First-principles data

- beta-Ga2O3 [C2/m], Ti on Ga's site next to interstitial O, charge 0, spin 1/2, on the Ga site with 6 O at a mean 2.00 Å, about C1 symmetry, nucleus: O with 3 Ga at 1.81 to 1.96 Å, 4.35 Å from the atom with the most spin: DD-PBE0 on HSE06 geometries (remark: this charge is never the stable one) isotropic hyperfine interaction with the oxygen-17 nucleus -16.4 MHz, anisotropic part b of the ¹⁷O hyperfine interaction (A∥ = a_iso + 2b) -4.78 MHz, nuclear quadrupole coupling constant of ¹⁷O 6.47 MHz, spin-up minus spin-down electron count in the atom's Voronoi cell 0.026 electrons